First-principles data

Compound & Functional & Remark & Formation energy w.r.t. HF(g) + PH3(g) + H2(g) [eV] \\
\hline
Mo(110) with adsorbed PF2 & optB88-vdW//rev-vdW-DF2 & the same calculation in rev-vdW-DF2 missed its lab check & -2.73 \\